HSE06 run on zinc-blende GaAs (space group F-43m), Mn migration by the interstitial mechanism, path: the lowest for long-range travel, charge +1 (remark: a rival form or path lies close; the same calculation in r2SCAN missed its lab check) finished: migration volume (positive if pressure raises the barrier) = 2.2 Å^3, rate of change of the diffusion barrier with equibiaxial tensile strain in the (001) plane, lowest value over orientations = -16 meV/%, rate of change of the diffusion barrier with equibiaxial tensile strain in the (001) plane, highest value over orientations = -2 meV/%, lowest (signed) strain coefficient of the migration energy among orientations, under uniaxial tension along [110] = -28 meV/%, highest change in migration barrier per unit tensile strain over all orientations, uniaxial stress along [110] = 27 meV/%